Computed values

Within PBEsol, CsSbO$_2$ (space group C2/c, #15) (remark: without LO-TO splitting) is found to have a highest Γ-point phonon frequency of 610 1/cm.

Within HSE06, BaPt$_3$P (space group P4mm, #99) (remark: doubtful: it relaxed to a cell whose proportions differ from the given one's by over 8%; without LO-TO splitting) is found to have a highest Γ-point phonon frequency of 351 1/cm.

Cd$_3$Hg$_2$S$_5$ (space group R3m, #160) (-2% uniaxial strain along [0001]) was studied in HSE06 (remark: without LO-TO splitting), where its highest Γ-point phonon frequency equals 298 1/cm.

Al$_2$NP (space group R3m, #160) (-3% biaxial strain in the (0001) plane) was studied in r²SCAN (remark: without LO-TO splitting), where its highest Γ-point phonon frequency equals 667 1/cm.

Within LDA, orthorhombic GeS (space group Pnma) (-0.8% uniaxial strain along [001]) (remark: doubtful: it relaxed to a cell whose proportions differ from the given one's by over 8%; without LO-TO splitting) is found to have a highest Γ-point phonon frequency of 313 1/cm.

Within PBEsol, KNaTl$_2$I$_4$ (space group P2/m, #10) (remark: without LO-TO splitting) is found to have a highest Γ-point phonon frequency of 126 1/cm.

ZnIn2Cl4 (space group C2/m) was studied in rVV10 (remark: without LO-TO splitting), where its highest Γ-point phonon frequency equals 249 1/cm.

SrLaAg2Ge2 (space group P-3m1) was studied in PBEsol (remark: without LO-TO splitting), where its highest Γ-point phonon frequency equals 184 1/cm.